Formula; Space group; Theory; Calculated minimum direct band gap [eV]
CdSe₂O₅; C2/c, monoclinic; GGA-PBEsol; 3.299